Simulation summary

1. amorphous SiO2 capped with amorphous Hf0.5Zr0.5O2, Hf atom (bonded to 5 O at 1.96 to 2.32 Å and 1 Zr at 3.63 Å; 2.1 Å from the defect's centre; 0.9 Å into the amorphous Hf0.5Zr0.5O2 from the interface) at an O vacancy (charge 0; 2.7 Å into the amorphous Hf0.5Zr0.5O2 from the interface) in a stack: r2SCAN ΔSCF on HSE06 geometries (remark: atoms' shifts narrowly missed their lab check; one small model of the interface; the frozen core made Hf's shifts 21% too large in test molecules) Hf 4f binding energy shift with respect to the same atom without the defect -0.79 eV
2. amorphous HfO2 on amorphous SiO2, Hf atom (bonded to 6 O at 1.97 to 2.73 Å; 2.1 Å from the defect's centre; 4.8 Å into the amorphous HfO2 from the other interface) at an O vacancy (charge +1; spin moment 1 μB; 5.5 Å into the amorphous HfO2 from the interface) in a stack: PBEsol ΔSCF on HSE06 geometries (remark: atoms' shifts narrowly missed their lab check; one small model of the interface; the mean of any spin-split line; the frozen core made Hf's shifts 21% too large in test molecules) Hf 4f binding energy shift with respect to the same atom without the defect -0.12 eV
3. m-HfO2, Y–vacancy defect pair (Y_Hf–V_O), charge -1, on the O site with 3 Hf at 2.04 to 2.14 Å, atom: Hf with 6 O at 2.05 to 2.36 Å, 2.0 Å from the defect: PBEsol ΔSCF on r2SCAN geometries (remark: such values missed their lab check, which had only other elements; the frozen core may make Hf's shifts 10 to 20% too large) Hf 4f core-level shift relative to the perfect crystal -0.61 eV
4. La-doped HfO2/SiO2/Si(001), Hf atom (bonded to 5 O at 1.93 to 2.18 Å; 0.7 Å into the amorphous HfO2 from the SiO2/HfO2 interface nearest the channel's upper face) in a stack: r2SCAN ΔSCF on HSE06 geometries (remark: atoms' shifts narrowly missed their lab check; one small model of the interface; a final state kept from drawing electrons into an empty level; the frozen core made Hf's shifts 21% too large in test molecules) Hf 4f core-level shift with respect to the mean binding energy in the a-HfO2 interior 0.19 eV